Calculations on TiV<sub>5</sub>W<sub>2</sub> (I4/mmm, #139) with HISS yield a density of states within about 0.4 eV of the Fermi level of 0.913 states/eV per atom. With DFT-r2SCAN, we obtain for a neutral Ti-on-Hf antisite in Hf2TiPt9 (P4/mmm) (24-atom cell) a density of states within about 0.4 eV of the Fermi level of 0.466 states/eV per atom. With DFT-r2SCAN, we obtain for a neutral vacant Pt site (Va<sub>Pt</sub>) (site 1 of 4) in Mg<sub>2</sub>Pt<sub>9</sub>Sn (P4/mmm, #123) (supercell of 24 atoms) a density of states within about 0.4 eV of the Fermi level of 0.670 states/eV per atom. Calculations on Ni<sub>3</sub>Sb<sub>2</sub>As<sub>2</sub> (P2<sub>1</sub>/c, #14) with r²SCAN+rVV10 yield a density of states within about 0.4 eV of the Fermi level of 0.474 states/eV per atom. Calculations on ScZr4Se8 (R-3m) with DFT-r2SCAN yield a density of states within about 0.4 eV of the Fermi level of 0.418 states/eV per atom. Calculations on Hf<sub>2</sub>TaSSe<sub>5</sub> (P3m1, #156) with rVV10 yield a density of states within about 0.4 eV of the Fermi level of 0.293 states/eV per atom. With DFT-r2SCAN, we obtain for a Nb-on-Ta substitution (Nb<sub>Ta</sub>) in TaIrCoAl (P4mm, #99) (1 out of 8) a density of states within about 0.4 eV of the Fermi level of 0.582 states/eV per atom. Calculations on Pt<sub>4</sub>Au (C2/m, #12) with DFT-HSE06 yield a density of states within about 0.4 eV of the Fermi level of 0.916 states/eV per atom. Calculations on VMo<sub>5</sub>Ge<sub>2</sub> (P-4m2, #115) with DFT (LDA) yield a density of states within about 0.4 eV of the Fermi level of 0.512 states/eV per atom. Calculations on Cu<sub>9</sub>Al<sub>2</sub>Ge (P4/mmm, #123) with r²SCAN+rVV10 yield a density of states within about 0.4 eV of the Fermi level of 0.280 states/eV per atom. With DFT-PBEsol, we obtain for BaAuO<sub>2</sub> (C2/m, #12) a density of states within about 0.4 eV of the Fermi level of 1.075 states/eV per atom. Calculations on a neutral Se antisite on the S site (Se<sub>S</sub>) in La<sub>4</sub>IrSe<sub>2</sub>S (P2/m, #10) (supercell of 32 atoms) with r²SCAN+D3(BJ)-ATM yield a density of states within about 0.4 eV of the Fermi level of 0.646 states/eV per atom.